{"formula": "bare monoclinic HfO2(-111)", "case": "surface O atom (bonded to 2 Hf, and to C of the adsorbate; 0.1 Å above the adsorbate-free surface's top heavy atom) beside intact adsorbed CoCp(CO)2, coverage 0.76 per nm²", "xc": "r2SCAN+rVV10", "shortest O–Hf bond [angstrom]": 2.12, "length of the longest oxygen–hafnium bond [angstrom]": 2.34, "O–C(ads) bond length [angstrom]": 1.34}